[RPBE adsorption energies and vibrations in a desorption rate by detailed balance] Pt3Sn on Re(0001) at 180 °C and +1.5% strain: T_des = 217 K
[RPBE adsorption energies and vibrations in a desorption rate by detailed balance] Rh3Cu/Ir(111) at +1.5% strain, 180 °C: T_des = 509 K